Computed values

crystal  space group  system  theory  remark  result
ZrFe4Au  F-43m  -1% biaxial strain in the (001) plane  r2SCAN  -  density of states within about 0.2 eV of the Fermi energy 0.435 states/eV per atom; spin polarization near the Fermi level -19.59 %; maximum site-projected spin moment 2.636 μB; elastic strain energy 2.210 meV atom⁻¹; mean in-plane stress σ∥ (positive = tensile) -2.611 GPa
TiRu4Al3  I4/mmm  -  r2SCAN  -  density of states within about 0.2 eV of the Fermi energy 0.715 states/eV per atom
Rb3AgTe  P6_3/m  -  optB88-vdW  doubtful  density of states within about 0.2 eV of the Fermi energy 0.420 states/eV per atom
HfPdIn2  P4/mmm  -  vdW-DF3-opt1  -  density of states within about 0.2 eV of the Fermi energy 0.380 states/eV per atom; mean Fermi velocity ⟨vF⟩ 6.216 10⁵ m/s
2H-gold  -  under uniaxial strain of -0.5% in the [11-20] direction  OFR2  -  density of states within about 0.2 eV of the Fermi energy 0.292 states/eV per atom; mean Fermi velocity ⟨vF⟩ 13.24 10⁵ m/s
LaAg4In  Cmmm  -  r2SCAN+SOC  -  density of states within about 0.2 eV of the Fermi energy 0.450 states/eV per atom
NiAgCu2  P4mm  -  HSE06  -  density of states within about 0.2 eV of the Fermi energy 0.322 states/eV per atom; mean Fermi velocity ⟨vF⟩ 7.696 10⁵ m/s
ScLa2Y  I-4m2  -  HISS  doubtful: the average over energy may be far from the value at the Fermi level itself, and can even change the other way  density of states within about 0.2 eV of the Fermi energy 1.561 states/eV per atom
Ba2Pt2Zn  Immm  -  WC  -  density of states within about 0.2 eV of the Fermi energy 0.591 states/eV per atom
WPtAu  P4/nmm  -  HSE06  -  density of states within about 0.2 eV of the Fermi energy 0.336 states/eV per atom; Voigt–Reuss–Hill shear modulus 59.94 GPa; VRH Young's modulus 165.2 GPa; C11 414.0 GPa; C12 146.0 GPa; C13 162.0 GPa
Mg3Y3PtSi2  P-62m  -  GAM  -  density of states within about 0.2 eV of the Fermi energy 0.403 states/eV per atom
MnFe2Pt  R-3m  on the lattice of MnFe2Ni  BEEF-vdW  -  density of states within about 0.2 eV of the Fermi energy 1.145 states/eV per atom; mean Fermi velocity ⟨vF⟩ 2.502 10⁵ m/s; spin polarization near the Fermi level 4.73 %; maximum site-projected spin moment 2.766 μB